Calculated properties

calcium metaborate (space group #4) | HSE06 hybrid DFT | heat of formation: -2.8 eV atom⁻¹ [observed: CaB2O4 (Pbcn): formation enthalpy = -2031 kJ/mol (298 K)]
MgGa4GeP6 (space group #21) | r2SCAN meta-GGA | heat of formation: -0.5 eV atom⁻¹